We ran r2SCAN+rVV10 on ordered Y₃GeTe₁.₅S₀.₅ in C2/m, No. 12 and found that its volume-specific absorption cross-section σ_abs/V of a small sphere in H₂O (400–700 nm) is 15 μm²/μm³ and its volume-specific absorption cross-section σ_abs/V of a small sphere in H₂O (700–1350 nm) is 8.5 μm²/μm³. When AuHf₃N₂ in P6₃/mmc, No. 194 is calculated with DFT (r2SCAN), the reflectivity at 450 nm is 47 %, the reflectivity at 550 nm is 58 %, the reflectivity at 633 nm is 62 % and the reflectivity at 650 nm is 64 %.